r2SCAN meta-GGA predicts that Y2CoPt (space group Pmc21) has a stiffness matrix element C11 of 119 GPa, a stiffness matrix element C12 of 71.2 GPa, a stiffness matrix element C13 of 71.7 GPa, a stiffness matrix element C22 of 111 GPa, a stiffness matrix element C23 of 60.4 GPa and a stiffness matrix element C33 of 116 GPa.
r2SCAN+rVV10 predicts that monoclinic Rb2BaPaS4 (space group P2/m, No. 10) has a nearest-neighbour Pa–S distance of 2.71 Å, a nearest-neighbour Ba–S distance of 3.09 Å and a nearest-neighbour Rb–S distance of 3.26 Å.
r2SCAN meta-GGA predicts that tetragonal TaRhCu2 (space group I-4m2, No. 119) has a heat of formation of -0.20 eV/atom.
r2SCAN meta-GGA predicts that tetragonal CaIr2SiAs (space group P4/nmm, No. 129) has an ε2^inter(0.5 eV) of 30, an ε2^inter(0.75 eV) of 29, an ε2^inter(1 eV) of 28, an ε2^inter(1.25 eV) of 22, an ε2^inter(1.5 eV) of 19 and an ε2^inter(2 eV) of 20.
r2SCAN meta-GGA predicts that tetragonal Ti2PdIn (space group P4/mmm, No. 123) has a bare Drude plasma energy of 3.57 eV, a minimum Drude plasma frequency over polarization directions of 2.60 eV, a lowest plasmon energy ħω_pl of 12.44 eV, an αs (opaque sample) of 45 %, a daylight transmittance of a 10 nm film of 24 % and a hyperbolic window width of 0.00 eV.
r2SCAN meta-GGA predicts that YCd2 (space group P6/mmm) (remark: metallic, and in good metals electrons carry most of the heat) has a Wiedemann–Franz estimate of the electron thermal conductivity in PBEsol at 300 K of 29 W m-1 K-1, a K/μ of 1.68, a longitudinal wave speed cL of 3.95 km s⁻¹, a sound velocity vT (shear mode) of 2.27 km s⁻¹, a Debye sound velocity vD of 2.53 km s⁻¹, a ΘD of 260 K and a κ_min of 0.56 W m-1 K-1.
r2SCAN+rVV10 gives tetragonal Cs3Sn2Br7 (space group I4/mmm, No. 139) a K/μ of 2.58, a longitudinal wave speed cL of 2.64 km s⁻¹, a sound velocity vT (shear mode) of 1.33 km s⁻¹, a Debye sound velocity vD of 1.50 km s⁻¹, a ΘD of 130 K and a κ_min of 0.25 W m-1 K-1.
r2SCAN+U gives Sr3Fe2O5 (space group Immm) a B0 of 108 GPa.